{"formula": "rhombohedral RaCs2P2O6", "sg": "R-3m", "xc": "DFT (r2SCAN)", "electric field gradient Vzz at Cs [×10²¹ V/m²]": 9.33, "EFG asymmetry parameter η at the Cs site": 0.00, "size of the Cs NMR quadrupolar coupling CQ [MHz]": 0.774, "highest NQR transition frequency for Cs [MHz]": 0.166, "electric field gradient Vzz at Ra [×10²¹ V/m²]": 2.72, "EFG asymmetry parameter η at the Ra site": 0.00}
{"formula": "orthorhombic CrLaGeO5", "sg": "Pbam", "xc": "r²SCAN+U", "electric field gradient Vzz at La [×10²¹ V/m²]": -12.3, "EFG asymmetry parameter η at the La site": 0.95, "size of the La NMR quadrupolar coupling CQ [MHz]": 61.1, "highest NQR transition frequency for La [MHz]": 11.8, "electric field gradient Vzz at Cr [×10²¹ V/m²]": 1.10, "EFG asymmetry parameter η at the Cr site": 0.05}
{"formula": "orthorhombic AgSeO4", "sg": "Pnma", "xc": "DFT (r2SCAN)", "electric field gradient Vzz at Ag [×10²¹ V/m²]": -13.2, "EFG asymmetry parameter η at the Ag site": 0.14, "electric field gradient Vzz at Se [×10²¹ V/m²]": -6.20, "EFG asymmetry parameter η at the Se site": 0.53}
{"formula": "cubic Co4Ba3Ge4", "sg": "I-43m", "xc": "DFT (r2SCAN)", "electric field gradient Vzz at Ba [×10²¹ V/m²]": -26.2, "EFG asymmetry parameter η at the Ba site": 0.13, "size of the Ba NMR quadrupolar coupling CQ [MHz]": 150, "highest NQR transition frequency for Ba [MHz]": 75.0, "electric field gradient Vzz at Co [×10²¹ V/m²]": -3.35, "EFG asymmetry parameter η at the Co site": 0.06}
{"formula": "monoclinic Ca3OSe2", "sg": "C2/c", "xc": "DFT (r2SCAN)", "electric field gradient Vzz at O [×10²¹ V/m²]": -0.67, "EFG asymmetry parameter η at the O site": 0.57, "size of the O NMR quadrupolar coupling CQ [MHz]": 0.414, "highest NQR transition frequency for O [MHz]": 0.118}
{"formula": "tetragonal BiZnAu4", "sg": "P4/mmm", "xc": "DFT (r2SCAN)", "electric field gradient Vzz at Zn [×10²¹ V/m²]": 1.06, "EFG asymmetry parameter η at the Zn site": 0.00, "size of the Zn NMR quadrupolar coupling CQ [MHz]": 3.13, "highest NQR transition frequency for Zn [MHz]": 0.940, "electric field gradient Vzz at Bi [×10²¹ V/m²]": 19.5, "EFG asymmetry parameter η at the Bi site": 0.00}
{"formula": "triclinic SnNiOS", "sg": "P-1", "xc": "DFT (r2SCAN)", "electric field gradient Vzz at O [×10²¹ V/m²]": 4.13, "EFG asymmetry parameter η at the O site": 0.95, "size of the O NMR quadrupolar coupling CQ [MHz]": 2.56, "highest NQR transition frequency for O [MHz]": 0.681, "electric field gradient Vzz at S [×10²¹ V/m²]": -5.23, "EFG asymmetry parameter η at the S site": 0.54}
{"formula": "orthorhombic Sn2Au5Ba", "sg": "Immm", "xc": "DFT (r2SCAN)", "electric field gradient Vzz at Ba [×10²¹ V/m²]": 7.33, "EFG asymmetry parameter η at the Ba site": 0.37, "size of the Ba NMR quadrupolar coupling CQ [MHz]": 41.8, "highest NQR transition frequency for Ba [MHz]": 21.4, "electric field gradient Vzz at Sn [×10²¹ V/m²]": 11.5, "EFG asymmetry parameter η at the Sn site": 0.80}